Compound, Case, Method, Remark, D_0 [eV]
unimolecular gas-phase decomposition of SbO(OH)2 to SbO(OH) + OH, -, PBE0-D3(BJ)//ωB97X-D3(BJ), not checked against measurements, 1.92
the gas-phase dissociation GeClI → GeI + Cl, -, ωB97M-V//ωB97X-D3(BJ), not checked against measurements, 3.94
gas-phase dissociation RuCpH → RuH + Cp, -, B2GP-PLYP-D3(BJ)//ωB97X-D3(BJ), not checked against measurements, 4.07
gas-phase dissociation InH3(PMe3) → InH2(PMe3) + H, -, PBE0-D3(BJ)//ωB97X-D3(BJ), not checked against measurements, 2.99
gas-phase dissociation TeH(SMe) → TeH + SMe, -, r²SCAN-D4//ωB97X-D3(BJ), not checked against measurements, 2.01
gas-phase dissociation AcOMe → CH3OC(O)CH2 + H, parent molecule: methyl acetate, B2GP-PLYP-D3(BJ)//ωB97X-D3(BJ), not checked against measurements, 4.11
gas-phase bond fission of SnH2(NH2)2 yielding SnH(NH2)2 + H, -, PBE0-D3(BJ)//ωB97X-D3(BJ), not checked against measurements, 2.89
gas-phase bond fission of TaF2(OH) yielding TaF(OH) + F, -, PBE0-D3(BJ)//ωB97X-D3(BJ), not checked against measurements; a ground state's spin is unsure, 6.37
gas-phase bond fission of SiFClBr2 yielding SiFBr2 + Cl, -, PBE0-D3(BJ)//ωB97X-D3(BJ), not checked against measurements, 4.56
gas-phase bond fission of SnBr2 yielding SnBr + Br, -, ωB97M-V//ωB97X-D3(BJ), not checked against measurements, 3.24
gas-phase bond fission of CH3CF2CH3 yielding CH3CF2CH2 + H, "parent molecule: 2,2-difluoropropane", CCSD(T)//ωB97X-D3(BJ), not checked against measurements, 4.45
gas-phase dissociation GaHEt → GaH + C2H5, -, ωB97M-V//ωB97X-D3(BJ), not checked against measurements, 1.22
gas-phase dissociation Ta(NtBu)Br2 → TaBr2 + NtBu, -, B2GP-PLYP-D3(BJ)//ωB97X-D3(BJ), not checked against measurements; a ground state's spin is unsure, 6.56
gas-phase dissociation SiF3(dmp) → SiF3 + dmp, dmp: 3-dimethylaminopropyl, r²SCAN-D4//ωB97X-D3(BJ), not checked against measurements, 4.07
the gas-phase dissociation SnCpMe3 → SnCpMe2 + CH3, -, B2GP-PLYP-D3(BJ)//ωB97X-D3(BJ), not checked against measurements, 2.86
the gas-phase dissociation TaF4(SMe) → TaF3(SMe) + F, -, ωB97M-V//ωB97X-D3(BJ), not checked against measurements, 5.91